At the DFT-r2SCAN level, zinc-blende AlN co-doped with 4.17% Zn on the cation sublattice and 4.17% O on the anion sublattice (stress-free, one quasi-random Al46Zn2N46O2 cell) (remark: not checked against measurements) shows a cell parameter a of 4.377 angstrom.